Computed values

- monoclinic BeSnSiO₅ (space group P2₁/m, #11): r2SCAN density 4.17 g/cm³, energy above competing phases 139 meV/atom, cohesive energy 5.66 eV/atom
- wolframite indium tantalate (space group P2/c, #13): r2SCAN density 8.23 g/cm³, energy above competing phases -58 meV/atom, cohesive energy 6.25 eV/atom
- hexagonal ZrPt₃ (space group P6₃/mmc, #194): r2SCAN+rVV10 density 17.42 g/cm³, energy above competing phases 21 meV/atom, cohesive energy 7.18 eV/atom, states at Fermi level 0.171 per eV per atom
- orthorhombic CaY₂Bi₂HfO₄ (space group Amm2, #38): r2SCAN density 7.47 g/cm³, cohesive energy 6.01 eV/atom, states at Fermi level 0.115 per eV per atom